Crystal; Space group; Case; Method; Calculated band gap Eg [eV]; expt.
SnBaS₂(010) slab; P2₁/c, No. 14; d_slab = 12.0 Å; r2SCAN; 2.1; bulk SnBaS2 (monoclinic, P21/c): band gap = 2.4 eV